Computed values

hexagonal Hf3Se4 in P63/m by r2SCAN+rVV10 => share of the equilibrium shape on {0001} 0.0 %
hexagonal Y10Sb3Te3 in P-62m by r2SCAN+rVV10 => share of the equilibrium shape on {0001} 5.2 %
Sr4Ca3Al5 in P63/mmc by r2SCAN+rVV10 (remark: with most of the surface rearranged) => share of the equilibrium shape on {0001} 4.9 %
hexagonal CaZn5 in P6/mmm by r2SCAN+rVV10 => share of the equilibrium shape on {0001} 6.8 %